crystal	case	method	remark	infrared intensity (per cell, field normal to the surface) [km/mol]
α-cristobalite SiO2(101) with 4.9 single silanols per nm²	band of the bend of OH bonded to Si (mixed with the Si-O stretch of OH bonded to Si; motion of the slab's own bonds; one mode per cell) at the reacting site before the step O-H* + Hf(MeCp)2Me(OMe) → O-Hf(MeCp)Me(OMe)* + MeCpH, 1.6 nm² cell	rev-vdW-DF2	not checked against measurements	11